Computed values

According to r2SCAN with spin–orbit coupling, electrons in M'-YTaO4 (space group P2/c) has a thermoelectric power at 900 K and a carrier density of 1e+18 cm⁻³ of -775 uV/K, a thermoelectric power at 900 K and a carrier density of 1e+19 cm⁻³ of -577 uV/K, a thermoelectric power at 900 K and a carrier density of 1e+20 cm⁻³ of -380 uV/K and a thermoelectric power at 900 K and a carrier density of 1e+21 cm⁻³ of -189 uV/K.
According to r2SCAN+rVV10, hexagonal tungsten ditelluride (space group P-6m2, no. 187) has an E_above_hull of 42 meV atom⁻¹, a cohesive energy per atom of 4.54 eV per atom, a density of 9.15 g/cm^3 and a ΔEf with SOC of -0.042 eV per atom. Experimentally, WTe2 (Pmn21) has a formation enthalpy of -38 kJ/mol, or -0.131 eV/atom (single crystal, 298.15 K, fluorine combustion calorimetry). Experimentally, WTe2 (orthorhombic, Pmn21) has a density of 9.43 g/cm³ (298 K).